NaSbSe2 [R-3m] by DFT-LDA (remark: doubtful: it includes the strain energy of another functional's geometry) => heat of formation -0.6 eV per atom